{"formula": "monoclinic ZrO2(-111), hydroxylated (4.5 bridging OH per nm²)", "case": "bis(ethylcyclopentadienyl)ruthenium adsorbed on a full inhibitor layer of acetic acid (bound by AcOH + OH* → C2H3O2* + H2O; 4.5 per nm²), less one molecule per cell,, supercell area 1.33 nm², p_gas = 10 Pa", "xc": "transition-state theory on r²SCAN+rVV10", "remark": "not checked against measurements; with estimated vibrations", "log10 of the equilibrium fractional coverage by the intact molecule at 250 °C, ignoring reactions": -4.3}
{"formula": "Ru", "sg": "P63/mmc, #194", "case": "substitutional hafnium impurity", "xc": "PBEsol + defect scattering theory", "isotropic average of the dilute-limit defect resistivity per at.% [μΩ cm per at.%]": 4.44}
{"formula": "amorphous Al2O3 film surface with an areal OH density of 7.2/nm²", "case": "reaction O-H* + Si(nPr)Cl3 → O-Si(nPr)Cl2* + HCl (Si(nPr)Cl3 = trichloro(propyl)silane), supercell area 1.11 nm², p_gas = 10 Pa", "xc": "transition-state theory on optB88-vdW//r²SCAN+rVV10", "remark": "r2SCAN+rVV10 missed its lab check on sticking probabilities; includes a surface proton's move; one patch of a glass that a learned potential made; other bonds change too; the slab has a lower form", "Arrhenius activation energy E_a with the adsorbed state as initial state, T = 250 °C [eV]": 0.09, "common logarithm of the forward reaction rate coefficient (per second, from the adsorbed state) at 250 °C": 11.6}
{"formula": "A15 V3As", "sg": "Pm-3n, #223", "case": "geometry optimized at the r²SCAN level", "xc": "r²SCAN with spin–orbit coupling + Boltzmann transport with a constant mean free path", "remark": "the same calculation in r2SCAN missed its lab check", "normal Hall coefficient at 295 K (low field, negative for n-type conduction) [×10⁻¹⁰ m³/C]": 7.59}
{"formula": "an O vacancy near the interface of amorphous HfO2 on amorphous In3GaZn2O8", "case": "3.9 Å into the amorphous In3GaZn2O8 from interface 2, at a site bonded to 4 In", "xc": "HSE06", "remark": "one site in one model; a metastable level; this method missed its lab check; includes rebonding", "unrelaxed trap level (+1 → 0, initial-state geometry) above the valence band top of amorphous In3GaZn2O8 [eV]": 2.38, "reorganisation energy released in charge state 0 after vertical charge transition from +1 [eV]": 1.14, "unrelaxed trap level (0 → +1, initial-state geometry) above the valence band top of amorphous In3GaZn2O8 [eV]": 0.18, "reorganisation energy released in charge state +1 after vertical charge transition from 0 [eV]": 1.06, "ΔQ (+1/0) [amu^½ Å]": 10.1}
{"formula": "thermal ALD of PtSi on Si-terminated PtSi(011) (axes b < a < c) from Pt(PF3)4, then SiHCl3, then H2", "case": "doses: 10 Pa for 2 s then 100 Pa for 10 s then 100 Pa for 10 s, with 5 s purges", "xc": "a mean-field microkinetic model on RPBE//rev-vdW-DF2 (worse than guessing on published processes)", "remark": "this model missed its lab check; growth from the precursor alone may be false; saturation is unsure, as dense layers rebuild the surface; no growth of PtSi; that may be false, as this functional puts deposition too far uphill", "net growth per cycle of platinum at a deposition temperature of 100 °C [atoms/nm²]": 0.00, "net growth per cycle of silicon at a deposition temperature of 100 °C [atoms/nm²]": 0.00, "net growth per cycle of platinum at a deposition temperature of 200 °C [atoms/nm²]": 0.00, "net growth per cycle of silicon at a deposition temperature of 200 °C [atoms/nm²]": 0.00, "net growth per cycle of platinum at a deposition temperature of 300 °C [atoms/nm²]": 0.00, "net growth per cycle of silicon at a deposition temperature of 300 °C [atoms/nm²]": 0.00}
{"formula": "gaseous RuCl4", "xc": "PBE0-D3(BJ)//ωB97X-D3(BJ)", "remark": "a ground state's spin is unsure", "energy of the quintet relative to the singlet [kJ/mol]": 6.1, "E(triplet) − E(singlet) [kJ mol⁻¹]": 22.0}
{"formula": "gas-phase dissociative ionization e⁻ + BH2(NEt2) → BH(NEt2)⁺ + H + 2 e⁻", "xc": "r²SCAN-D4//ωB97X-D3(BJ)", "remark": "not checked against measurements", "thermochemical reaction threshold ΔE(0 K) [eV]": 10.48}
{"formula": "OH-covered a-InGaZnO4 with 6.9 OH nm⁻²", "case": "reaction O-H* + HfCl4 → O-HfCl3* + HCl (first ligand exchange), surface supercell of 1.16 nm²", "xc": "transition-state theory on RPBE//r²SCAN+rVV10", "remark": "r2SCAN+rVV10 missed its lab check on barriers; a more strongly bound state lies off this path; one patch of a glass that a learned potential made; the products lie above the transition state", "lg(k/s⁻¹), adsorbed state → TS, at 100 °C": 2.5, "lg(k/s⁻¹), adsorbed state → TS, at 200 °C": 4.7, "lg(k/s⁻¹), adsorbed state → TS, at 300 °C": 6.1, "lg(k/s⁻¹), adsorbed state → TS, at 400 °C": 7.1}
{"formula": "V2Al5Ge5", "sg": "Cmcm, #63", "case": "r²SCAN geometry, a < c < b setting", "xc": "HSE06 + Boltzmann transport with a constant relaxation time", "remark": "the same calculation in r2SCAN missed its lab check on Hall coefficients for a constant mean free path; the mean Hall coefficient's sign depends on the scattering that is assumed", "initial slope dρ_H/dB of the ordinary Hall resistivity for B ∥ a at 295 K (negative if electron-like) [×10⁻¹⁰ m³/C]": 0.553, "ordinary Hall coefficient for B ∥ b and ω_cτ ≪ 1 at 295 K (R_H < 0 for electrons) [×10⁻¹⁰ m³/C]": -2.72, "295 K low-field ordinary Hall coefficient (B along c, electrons negative, holes positive) [×10⁻¹⁰ m³/C]": 2.20, "ordinary Hall coefficient R_0 in the weak-field limit at 295 K, averaged over directions (negative for electron-like carriers) [×10⁻¹⁰ m³/C]": 0.012}
{"formula": "the gas-phase abstraction Ir(MeCp)(chd) + Cl → Ir(cyclo[C(CH2)CHCHCHCH])(chd) + HCl", "case": "chd: 1,3-cyclohexadiene", "xc": "r²SCAN-D4 on a saddle from the learned potential OrbMol-v2", "remark": "not checked against measurements; DFT didn't confirm this saddle", "TS electronic energy relative to isolated reactants (doublet surface) [kJ mol⁻¹]": -77.5}
{"formula": "*Al(CH3CH(CH2)CH3)(acac) → *Al(acac) + *CH3CH(CH2)CH3 over CoAl(110) (Al/Co termination, acac = acetylacetonate)", "case": "acac: acetylacetonate", "xc": "rev-vdW-DF2", "remark": "this method missed its lab check; the program warned about an electronic state; an earlier saddle may be higher", "energy barrier for the surface reaction from the adsorbed initial state [eV]": 0.69}